I4/mmm NbGa3(001) on Cmc21 Ca3Ti2O7(100) | r2SCAN+rVV10 (remark: this method failed a lab check: work of separation) | work of separation: 1.46 J/m²
Ag(111)/Rb2S(111) stack | r2SCAN+rVV10 (remark: this method failed a lab check: work of separation) | work of separation: 0.341 J/m²
BaSnO3(100)/Si(100) stack | r2SCAN+rVV10 | work of separation: 3.11 J/m² | shortest distance across: 1.62 Å | interface dipole: -0.803 eV
Imm2 Cu2GeTe3(010) on I4/mmm Ba3In2O6(001) | r2SCAN+rVV10 (remark: this method failed a lab check: work of separation) | work of separation: 0.415 J/m²
Nb(111)/PtTe(0001) stack | r2SCAN+rVV10 | work of separation: 2.24 J/m² | shortest distance across: 2.83 Å | contact potential: -0.882 eV
CuBSe2(101)/ZrS3(001) stack | r2SCAN+rVV10 | work of separation: 0.448 J/m² | shortest distance across: 2.24 Å | interface dipole: 0.0732 eV
Cmcm TaB(010) on P-4m2 InGaP2(112) [zincblende (110)] | r2SCAN+rVV10 (remark: this method failed a lab check: work of separation) | work of separation: 3.45 J/m²
NdZn(100)/Zn2V2O7(110) stack | r2SCAN+rVV10 (remark: this method failed a lab check: work of separation) | work of separation: 3.13 J/m²
InOF(100)/CuAlSe2(110) stack | r2SCAN+rVV10 | work of separation: 1.23 J/m² | shortest distance across: 1.71 Å | interface dipole: 0.624 eV
SrBi2Ta2O9(100)/ZnGeAs2(100) stack | r2SCAN+rVV10 | work of separation: 1.28 J/m² | shortest distance across: 1.81 Å | interface dipole: 0.682 eV
MgAg(100)/ZnP2(001) stack | r2SCAN+rVV10 (remark: this method failed a lab check: work of separation) | work of separation: 1.11 J/m²
Na(110)/HoRh(110) stack | r2SCAN+rVV10 | work of separation: 1.14 J/m² | shortest distance across: 2.86 Å | contact potential: -0.758 eV